{"compound": "amorphous phase of In-Ga-Zn-O with 2:1:2 cation stoichiometry", "system": "O atom (bonded to 3 In and 1 Zn; 2.69 Å from the defect) at an O vacancy holding one H (charge -1; as H on metal; the missing O was bonded to 1 In, 1 Ga and 1 Zn; nearest metals Ga at 1.9 Å, Zn at 1.9 Å, In at 2.2 Å, In at 3.5 Å and Ga at 3.5 Å)", "method": "DFT (r2SCAN)", "remark": "such values missed their lab check; a learned potential made the glass; it may ionize in a larger cell; metals trap two of the electrons, and in HSE06 such forms are almost never as stable as charge +1", "nuclear quadrupole coupling constant C_Q of ¹⁷O [MHz]": 1.67, "quadrupole asymmetry parameter η": 0.70}
{"compound": "amorphous indium gallium oxide with an atomic In:Ga ratio of 3:1", "system": "O atom (bonded to 2 In and 1 Ga at 1.85 to 2.14 Å), no defects, quench #1", "method": "LAK on r²SCAN geometries", "remark": "such values missed their lab check; a learned potential made the glass", "nuclear quadrupole coupling constant C_Q of ¹⁷O [MHz]": 5.63}
{"compound": "amorphous InGaZnO4 of low density (5.24 g/cm³)", "system": "O atom (bonded to 1 Ga and 2 Zn; 3.98 Å from the defect) at an O vacancy (charge 0; the missing O was bonded to 2 In and 2 Zn; nearest metals In at 2.1 Å, In at 2.1 Å, Zn at 2.5 Å, Zn at 2.6 Å and Ga at 3.7 Å)", "method": "HSE06 on r²SCAN geometries", "remark": "such values missed their lab check; a learned potential made the glass; includes a lasting rearrangement of the glass", "nuclear quadrupole coupling constant C_Q of ¹⁷O [MHz]": 4.54}
{"compound": "Ga₂O₃ (amorphous)", "system": "O atom (bonded to 3 Ga; 3.46 Å from the defect) at interstitial H (charge -1; as a hydroxyl; nearest metals Ga at 2.4 Å, Ga at 2.7 Å, Ga at 2.8 Å, Ga at 2.9 Å and Ga at 3.1 Å)", "method": "LAK on r²SCAN geometries", "remark": "such values missed their lab check; a learned potential made the glass; metals trap two of the electrons, and in HSE06 such forms are almost never as stable as charge +1", "nuclear quadrupole coupling constant C_Q of ¹⁷O [MHz]": 4.01}